Simulation summary

With GGA-PBEsol, we obtain for MnFe2Co3P3 (Amm2) an avg. distance from Fe to its 11 NNs of 2.515 Å.